- Fe2Pd6Sb (Fmmm): r²SCAN field gradient Vzz (Fe) 1.61 ×10²¹ V/m², field gradient's asymmetry (Fe) 0.80, field gradient Vzz (Sb) -2.99 ×10²¹ V/m², field gradient's asymmetry (Sb) 0.52, quadrupole coupling size (Sb) 39.2 MHz, highest NQR line (Sb) 11.2 MHz
- Ni2Mn3W(PO4)6 (P1): r2SCAN+U sizes of spin moments (with spin-orbit coupling, Ni) 1.74 μB, net spin moment (with spin-orbit coupling) 9.00 μB per formula unit